| Crystal | Functional | Remark | Energy difference between the ground state and the next level [meV] |
|---|---|---|---|
| Si at +0.6% strain with dopant density N_B = 5 × 10¹⁶ cm⁻³ | VASP (r²SCAN) | the next with an even envelope | 24.8 |
| 4×10¹³ cm⁻³ C-doped GaP with +0.5% lattice strain | VASP (PBEsol) | the next with an even envelope | 26.2 |
| InP containing 2×10¹⁴ Ca atoms/cm³ and strained by +0.6% | VASP (r²SCAN) | the next with an even envelope | 21.4 |
| InP containing 1×10¹⁴ Ge atoms/cm³ and strained by −0.3% | VASP (PBEsol) | the next with an even envelope | 10.0 |